Simulation summary

We ran r²SCAN+rVV10 on W2Te5Se (P1) and found that its mean distance from Se to its 2 nearest neighbours is 2.664 Å.
When ordered Si2Se0.75S0.25 (Cm, #8) is calculated with r²SCAN+rVV10, the mean distance from Se to its 2 nearest neighbours is 2.320 Å and the mean distance from S to its 2 nearest neighbours is 2.184 Å.
When Al2Se2S (P1, #1) is calculated with HSE06, the mean distance from Se to its 2 nearest neighbours is 2.395 Å.